Calculated properties

DFT (r2SCAN) predicts that neutral Rh on the Al site (Rh_Al) in Nb2RhAl3 (P63/mmc) (36-atom host supercell) has a density of states within about 0.4 eV of the Fermi energy of 0.620 states/eV per atom.
DFT (LDA) gives CuCoAs (P4/nmm) a density of states within about 0.4 eV of the Fermi energy of 0.689 states/eV per atom and a largest on-site spin moment of 0.001 μB.
DFT (LDA) gives a neutral S vacancy (site 7 of 7) in Nb2Mo2S7Se (P3m1) (36-atom cell) a density of states within about 0.4 eV of the Fermi energy of 0.389 states/eV per atom.
DFT (LDA) predicts that La4Si2Sb (I-42d) has a density of states within about 0.4 eV of the Fermi energy of 0.752 states/eV per atom.